Calculated properties

At the r²SCAN on HSE06 geometries level, substitutional Zr on the Hf site in o-HfO2 (Pca21) (charge -1, spin 1/2, about C1 symmetry, nucleus: Hf with 7 O at 2.07 to 2.34 Å, 3.27 Å from the atom with the most spin) (remark: the electron may be partly the host's own) shows a net spin on the atom (in its Voronoi cell) of 0.104 electrons.
According to transition-state theory on RPBE//r²SCAN+rVV10, the etch step (*O)SiF3 + HCl(g) → *OH + SiClF3(g) (HCl breaking the last Si-O back bond; once the site has reacted with 3 HF) on bare α-quartz SiO2(0001), closed by siloxane bridges (1.44 nm² cell) (remark: r2SCAN+rVV10 missed its lab check on barriers) has a log10 of the rate of crossing the barrier in s⁻¹ (from the gas at 1 Torr, per free site, 25 °C) of -23.3, a log10 of the rate of crossing the barrier in s⁻¹ (from the gas at 1 Torr, per free site, 250 °C) of -12.4 and a log10 of the rate of crossing the barrier in s⁻¹ (from the gas at 1 Torr, per free site, 600 °C) of -6.5.